| Crystal | Theory | B-H distance in the transition state (breaking bond) [Å] | Magnitude of the transition state's imaginary frequency (rigid slab) [cm-1] | Net Bader charge on the adsorbate in the transition state [e] | Zero-point correction to the forward barrier [eV] |
|---|---|---|---|---|---|
| elementary step BHF* + * → BF* + H* on Mo(321) | rev-vdW-DF2 | 1.44 | 70 | -0.76 | -0.05 |
| the reaction BH2OC(CH3)(CHC(CH3)(O))* → BHOC(CH3)(CHC(CH3)(O))* + H* on Ru(10-15) | rev-vdW-DF2 | 1.91 | 405 | -0.84 | -0.07 |